Q: What does DFT-HSE06 give for N on O's site in amorphous In-Ga-Zn oxide (In:Ga:Zn = 2:3:1) (mean over sites) (remark: a learned potential made the glass; not checked against measurements, and a related check on crystals missed)?
A: The trap level E$_{t}$ − E$_{v}$ (+1/-1) is 1.61 eV.

Task: estimate the harmonic transition-state theory on RPBE//rev-vdW-DF2 result for the reaction HI* → H* + I* on Al/Ir-terminated IrAl(110) (remark: the saddle is mainly another motion than the bond's breaking).
Answer: log10 k$_{fwd}$ (s⁻¹) at 200 °C 12.0, log10 k$_{fwd}$ (s⁻¹) at 300 °C 12.0, log10 k$_{fwd}$ (s⁻¹) at 400 °C 12.0, log10 of the reverse rate constant in s⁻¹ at 300 °C, per site at unit coverages -2.9 and log10 of the reactive sticking probability at 300 °C -2.4

Task: estimate the scalar-relativistic CCSD(T) result for the Rb–I pair (neutral atoms, isolated) (lowest electronic state found, spin-unrestricted) (remark: unlike r2SCAN's).
Answer: N$_{α}$ − N$_{β}$ at R = 1.4 Å 0.00

Q: What does PBEsol ΔSCF on r2SCAN+rVV10 geometries give for an N atom (bonded to N) of intact adsorbed N2 on Ir(111), with a quarter layer of O in fcc hollows (2×2) (coverage 0.98 per nm²) (remark: not checked against measurements)?
A: The ΔBE(N 1s) relative to N-bonded N in N$_{2}$ gas, after adding the adsorbate-free surface work function Φ is -5.19 eV.

Task: estimate the r2SCAN+rVV10 result for the reaction Al(NMe2)2* + F* + HNMe2(g) → Al(NMe2)3* + HF(g) at a top Al atom (originally bonded to 5 F) on fivefold-coordinated site on the α-AlF$_{3}$ (01-12) surface (1.92 nm² cell) (remark: not checked against measurements; a state may be metastable).
Answer: ΔE$_{uptake}$ of the ligand 1.39 eV

Task: estimate the r2SCAN + Landauer transport result for the CsCl-type RuAl(110)/3.2 Cl atoms per nm²/CsCl-type RuAl(110) junction (listed from the bottom up, close-packed rows parallel) (remark: this method missed its lab check on sharp joins of pure metals; an idealized interface; it has moments that may be an artifact).
Answer: RA product 0.828 fΩ m², electron reflection coefficient R (mean) 52.9 % and area-normalised Landauer conductance, G/A 0.6394 ×10¹⁵ S/m²

Q: What does r2SCAN-D4//ωB97X-D3(BJ) give for the gas-phase dissociative ionization e⁻ + n-C6H14 → CH3CH2CHCH2CH2CH3 + H⁺ + 2 e⁻ (parent molecule: hexane)?
A: The minimum energy thermochemically required for the reaction at 0 K is 17.53 eV.

Q: What does r2SCAN-D4//ωB97X-D3(BJ) give for the gas-phase dissociative ionization e⁻ + SiMe2(OSiMe3) → SiMe(OSiMe3) + CH3⁺ + 2 e⁻ (remark: not checked against measurements)?
A: The minimum energy thermochemically required for the reaction at 0 K is 12.57 eV.

Task: estimate the optB88-vdW//r2SCAN+rVV10 result for an inhibitor layer of (dimethylamino)trimethylsilane (bound by SiMe3(NMe2) + H* → SiC3H9* + C2H7N) on non-crystalline Ta$_{2}$O$_{5}$ with 4.7 surface OH groups per square nanometer (1.27 nm² cell) (remark: r2SCAN+rVV10 missed its lab check on layers' densities and losses; one patch of a glass that a learned potential made; the slab has a lower form).
Answer: saturation coverage θ$_{sat}$ (filled until no sites remain or further molecules gain over 0.9 eV less than the first) 3.9 molecules per nm²

Task: estimate the transition-state theory on RPBE//r2SCAN+rVV10 result for the etch step *WCl3 + *Cl → WCl4(g) (the W is an adatom, and takes Cl from the terrace) on W(110) bearing 3.5 terrace Cl per nm² (1.13 nm² cell) (remark: not checked against measurements; a higher saddle may lie on the way; the products lie above the transition state).
Answer: log10 of the rate constant for crossing the barrier (in s⁻¹) at 25 °C 1.6, log10 of the rate constant for crossing the barrier (in s⁻¹) at 250 °C 6.5 and log10 of the rate constant for crossing the barrier (in s⁻¹) at 600 °C 9.1

Q: What does harmonic transition-state theory on optB88-vdW//rev-vdW-DF2 give for the reaction SiHI2* → SiHI* + I* on Ru/Si-terminated CsCl-type RuSi(110) (remark: the same calculation in rev-vdW-DF2 missed its lab check on barriers)?
A: The log10 k$_{fwd}$ (s⁻¹) at 200 °C is 9.1, the log10 k$_{fwd}$ (s⁻¹) at 300 °C is 9.7, the log10 k$_{fwd}$ (s⁻¹) at 400 °C is 10.2 and the log10 of the reverse rate constant in s⁻¹ at 300 °C, per site at unit coverages is 10.2.

Q: What does DFT-r2SCAN give for a peroxide O-O bond arising from self-trapping of holes (net charge +2) in amorphous In-Ga-Zn-O with [In]:[Ga]:[Zn] = 1:1:2 (on atoms within a few Å of an O site at the top of the valence band, originally bonded to Zn at 1.88 Å, Zn at 1.90 Å, Zn at 1.91 Å) (remark: a learned potential made the glass; not checked against measurements, and a related check on crystals missed; a single hole may be bound too weakly; one site in one model; includes a lasting rearrangement of the glass; the holes would rather be in the valence band)?
A: The effective electron correlation energy (U) is 0.30 eV.

Q: What does PBE0-D3(BJ)/SMD//B3LYP-D4 give for the aqueous Si(OSiH$_{3}$)F$_{2}$-OSiH$_{3}$ + NH$_{2}$O⁻ reaction (Si–O cleavage, SiO$_{2}$ cluster model) (3 further explicit waters, etchant at 1 mol/L, associative path) (remark: this method missed its lab check)?
A: The Gibbs free energy of the product complex relative to the separated reactants at 25 °C is -29.9 kJ mol⁻¹.

Q: What does HISS give for a Ga dangling bond (backed by two As and one O) with added F near the interface of Al2O3 on cation-terminated In0.5Ga0.5As(001) (0.3 Å into the In0.5Ga0.5As from interface 2, the lower cation-terminated (001) face of In0.5Ga0.5As against Al2O3) (remark: one site in one model; the site was built around H, so may be tight; a lower structure may be missing; the passivant also bonds to other atoms; not checked against measurements)?
A: The final-minus-initial energy of the passivation reaction, exchanging atoms with molecular F$_{2}$, at E$_{F}$ = E$_{v}$ + E$_{g}$/2 of In$_{0.5}$Ga$_{0.5}$As is -3.96 eV and the passivation reaction energy (negative if exothermic) from HF, releasing 1/2 H2 (Fermi level at mid-gap of In0.5Ga0.5As) is -0.92 eV.

Task: estimate the DFT-r2SCAN result for a cobalt-on-gallium substitution (Co$_\text{Ga}$) in β-gallia (in its lowest form at each charge) (remark: the supercell may bias an open shell's anisotropy; not checked against measurements).
Answer: lowest principal value of the defect elastic dipole, q = -1, Fermi energy at the valence-band maximum (expansion positive) 3.4 eV, intermediate principal value of the force dipole tensor (elastic dipole, positive for dilation of the crystal) in the -1 charge state, E$_{F}$ at the valence band top 4.1 eV and largest principal elastic dipole component, q = -1, Fermi level referenced to and set at the VBM (positive sign for lattice dilation) 5.0 eV

Task: estimate the DFT (LDA) result for polar orthorhombic (Pca21) ZrO2 with La on 6.25% of the cation sites and compensating vacancies on 1.56% of the O sites ((111) film at -1% biaxial strain, one quasi-random Zr30La2O63 cell, single domain, axis 1 the long one and 3 along the polarization as counted from fluorite) (remark: not checked against measurements).
Answer: e$_{33}$ -2.05 C/m², e$_{31}$ -0.90 C/m², e$_{32}$ -1.75 C/m², e$_{15}$ -0.15 C/m² and e$_{24}$ 0.77 C/m²